Computed values

Calculations on the etch step (*Si)SiF3 + Cl(g) → *Si• + SiClF3(g) (Cl• breaking the last Si-Si back bond; once the site has reacted with 2 F2) on Si(100)-(2×1) passivated with one F per dimer atom (two per dimer) (1.18 nm² cell) with HSE06-D3(BJ)//r2SCAN+rVV10 (remark: this method missed its lab check on barriers; a barrierless path may exist; its electronic state is in doubt; semilocal DFT tends to lower or remove radicals' barriers) yield an activation barrier relative to the adsorbed state of 0.39 eV, a reverse reaction barrier with the products still adsorbed of 3.06 eV and a highest overall barrier between any state and a later state, with the desorption step counted of 0.44 eV.

Calculations on the reaction O-SnCl3* + NH3 → O-SnCl2(NH2)* + HCl (co-reactant's ligand exchange; following O-H* + SnCl4 → O-SnCl3* + HCl; the grafted Sn is bonded to one O of the surface) on (101)-oriented alpha-cristobalite SiO2 with a silanol number of 4.9 OH/nm2 (all single silanols) (1.63 nm² cell) with HSE06-D3(BJ)//r2SCAN+rVV10 with a CCSD(T) cluster correction (remark: r2SCAN+rVV10 missed its lab check on barriers; a lower path may exist) yield an energy barrier relative to the adsorbed reactants of 1.48 eV, a transition-state energy relative to the separated reactants of 0.18 eV, an E(TS) − E(adsorbed products) of 0.13 eV and an overall barrier height including desorption, max(Ej − Ei) over all states i and later states j of 1.75 eV.